Task: estimate the r²SCAN+U+rVV10 result for MoCs2BrCl5 in I4mm.
Answer: hole mass (in the ab plane) 3.8 m_e and hole mass (along c) 17 m_e

Q: What does r²SCAN+U give for Na3GdMn3O3(AsO4)3 in P63/m?
A: The hole mass (in the ab plane) is 22 m_e and the hole mass (along c) is 2.2 m_e.

Q: What does r²SCAN+rVV10 give for C9H13NO3S2 in Pmn2_1?
A: The hole mass (along a) is 8.5 m_e, the hole mass (along c) is 12 m_e and the hole mass (along b) is 26 m_e.

Q: What does r2SCAN give for marcasite-type RuTe2 in Pnnm?
A: The hole mass (along a) is 0.34 m_e, the hole mass (along c) is 0.41 m_e and the hole mass (along b) is 0.81 m_e.